{"compound": "tetragonal LaMnNP", "space_group": "#129", "system": "ferromagnetically ordered", "method": "TM", "magnetic moment [μ_B/atom]": 0.41}
{"compound": "trigonal RbCrVCl6", "space_group": "#163", "method": "M05-2X", "magnetic moment [μ_B/atom]": 0.67}
{"compound": "tetragonal PuGa", "space_group": "#139", "system": "under uniaxial strain of +1.5% in the [110] direction", "method": "PBEsol", "magnetic moment [μ_B/atom]": 2.70}
{"compound": "Fe2IrZn", "space_group": "Cmmm", "system": "spins up-up-down", "method": "r2SCAN", "remark": "doubtful: it relaxed to a cell whose proportions differ from the given one's by over 8%", "magnetic moment [μ_B/atom]": 0.57}